When RbCo(CN)2 (Amm2) is calculated with r2SCAN, the magnetic moment is 0.00 μ_B/atom.
When MnPO3F (P-3m1) is calculated with r²SCAN+rVV10, the largest local moment is 4.28 Bohr magnetons, the saturation magnetisation μ_0M_s is 0.00 T and the energy advantage of parallel spin alignment over the best alternative arrangement is -29.7 meV per magnetic atom.